First-principles data

formula & space group & functional & remark & E$_{form}$ [eV per atom] \\
\hline
Hf2Sn2Te3S5 & P1 & r2SCAN+D3(BJ) & - & -0.93 \\
Ag4 Mg1 Ti1 & Cmmm & r2SCAN & - & -0.04 \\
Ga2AlBAs4 & I-42m & PET-OMAD-S (machine-learned potential) & - & -0.19 \\
Ge4 Ni2 Pt1 & R-3m & vdW-DF2 & doubtful: it includes the strain energy of another functional's geometry & 0.05 \\
Ba3 O8 Sr1 & Immm & r2SCAN+D3(BJ) & doubtful: it includes the strain energy of another functional's geometry & -2.13 \\
LaLuTa2O8 & C2 & SevenNet-l3i5 (machine-learned potential) & - & -3.25 \\
S2 Se2 V1 W1 & P3m1 & r2SCAN & doubtful: it includes the strain energy of another functional's geometry & -0.85 \\
Al3 Fe4 & I4/mmm & MS-PBEl & doubtful: it includes the strain energy of another functional's geometry & -0.23 \\
Al3NP2 & Imm2 & PBEsol & - & -0.73 \\
C1 Si9 & I-4 & r2SCAN & - & 0.05 \\
TiSn2 & I4/mmm & BEEF-vdW & doubtful: it includes the strain energy of another functional's geometry & -0.06 \\
Ba2Sr2ZnCd & Amm2 & PBEsol & - & -0.16 \\
Al3P2As & I-4m2 & LDA & - & -0.59 \\
As2 Ga1 N2 Sb3 & Amm2 & vdW-DF-cx & doubtful: it includes the strain energy of another functional's geometry & 0.30 \\
As1 Rh1 Zr1 & F-43m & MS2 & - & -1.04 \\
Al1 Ca3 O1 & Pm-3m & r2SCAN & - & -1.41 \\
niobium dioxyfluoride (NbO$_2$F) & Cc & r2SCAN+D3(BJ) & - & -3.05 \\
Cd3In2GaSb3S3 & Cm & optPBE-vdW & - & -0.39 \\
As1 Ga1 In2 P2 & Cm & r2SCAN & - & -0.07 \\
Mo4 Pd1 & Fmmm & PBEsol & - & 0.02 \\
Al3 Mo3 Nb2 Ta1 Ti3 & Cmm2 & PET-OMAD-S (machine-learned potential) & - & -0.28 \\
Sr2SnO4 & P21/m & MS-B86bl & - & -2.14 \\
MgCd3SSe3 & R3m & r2SCAN+rVV10 & doubtful: it includes the strain energy of another functional's geometry & -0.92 \\
As2 Ga5 P3 & Imm2 & PBEsol & - & -0.36 \\
Fe2NiGa & F-43m & r2SCAN+rVV10 & - & -0.19 \\
Co1 W2 & I4/mcm & r2SCAN & - & 0.10 \\
Al3 Co1 Ni1 Pt1 & P4mm & r2SCAN-L & - & -0.70 \\
SrBaZnN2 & I4mm & PBEsol & - & -0.57 \\
Ti3FeAl4 & P4/mmm & AM05 & doubtful: it includes the strain energy of another functional's geometry & -0.40 \\
Hf5 In1 & P-62m & PET-OMat-S (machine-learned potential) & - & -0.05 \\
Cu1 Fe1 Hf2 & Fm-3m & PET-OMat-S (machine-learned potential) & - & -0.21 \\
Al1 Ni1 P1 & P4/nmm & optB86b-vdW & - & -0.45 \\